Simulation summary

[DFT-r2SCAN] quartz-type germanium dioxide, vacancy–Hf defect pair (VGe–HfGe) (remark: Hf_Ge–v_Ge(-4) may not be converged; v_Ge(-4) may not be converged; v_Ge can rearrange into a lower defect): E_bind (positive if bound) for Hf_Ge⁰ + Vac_Ge⁴⁻ ⇌ (Hf_Ge-Vac_Ge)⁴⁻ = 1.40 eV
[DFT-HSE06] bixbyite In2O3 (Ia-3), Si on In's site next to Si on In's site: E_bind (positive if bound) for Si_In⁺ + Si_In⁺ + h⁺ ⇌ (Si_In-Si_In)³⁺ = 0.70 eV, E_bind (positive if bound) for Si_In⁺ + Si_In⁺ ⇌ (Si_In-Si_In)²⁺ = 0.52 eV
[DFT-HSE06] zinc-blende InP (F-43m), Be on In's site next to P on In's site: E_bind (positive if bound) for Be_In⁻ + P_In²⁺ ⇌ (Be_In-P_In)⁺ = 0.49 eV, E_bind (positive if bound) for Be_In⁻ + P_In⁺ ⇌ (Be_In-P_In)⁰ = 0.34 eV, E_bind (positive if bound) for Be_In⁻ + P_In⁰ ⇌ (Be_In-P_In)⁻ = 0.17 eV
[DFT-HSE06] β-Ga2O3 (C2/m), Cl on O's site next to S on O's site (remark: Cl_O–S_O(+5) may not be converged; S_O(+4) may not be converged; the host may rearrange around S_O(+4)): E_bind (positive if bound) for Fermi level at the host's own trapped hole's level = -0.84 eV
[DFT-r2SCAN] cubic scandium oxide (Ia-3, No. 206), vacancy–Al defect pair (VSc–AlSc) (remark: the host may rearrange around Al_Sc–v_Sc(+2); the host may rearrange around v_Sc(+2); a lower state of v_Sc(+2) may be missing): E_bind (positive if bound) for Al_Sc⁰ + Vac_Sc²⁺ ⇌ (Al_Sc-Vac_Sc)²⁺ = 0.54 eV
[DFT-HSE06] m-hafnium oxide, vacancy–La defect pair (VO–LaHf) (remark: the host may rearrange around La_Hf(+2)): E_bind (positive if bound) for Fermi level at the host's own trapped hole's level = 0.35 eV
[DFT-HSE06] zinc blende SiGe (F-43m, No. 216), P–B defect pair (PSi–BSi), chemically ordered alloy (remark: B_Si–P_Si(0) can rearrange into a lower defect; B_Si(-1) can rearrange into a lower defect; P_Si(+1) can rearrange into a lower defect): E_bind (positive if bound) for B_Si⁻ + P_Si⁺ ⇌ (B_Si-P_Si)⁰ = 0.31 eV
[DFT-HSE06] cubic gallium arsenide, Li–Be defect pair (Li_i–Be_Ga): E_bind (positive if bound) for Fermi energy at the valence band edge = 0.32 eV, E_bind (positive if bound) for Fermi energy at mid-gap = 0.32 eV, E_bind (positive if bound) for Fermi energy at the conduction band edge = 0.32 eV, E_bind (positive if bound) for neutral pair from neutral constituents = 1.67 eV